First-principles data

At the DFT (r2SCAN) level, an O atom (bonded to 1 In, 1 Ga and 1 Zn; 3.31 Å from the defect) at an O vacancy holding one H (charge +1; as H on metal; the missing O was bonded to 1 In, 1 Ga and 1 Zn; nearest metals Zn at 1.8 Å, In at 2.0 Å, Ga at 2.8 Å, Zn at 3.0 Å and Zn at 3.3 Å) in low-density a-InGaZnO$_{4}$ (ρ = 5.24 g/cm³) (remark: not checked against measurements; a learned potential made the glass; the structure isn't a minimum in HSE06; without the cell's charged background, about 0.2 eV higher per unit of positive charge; with the core hole its sign may differ) shows an initial-state O 1s core-level binding energy shift relative to the O average in the defect-free film of -0.78 eV and an O 1s BE shift (initial state only, same atom, defective minus pristine) of -0.08 eV.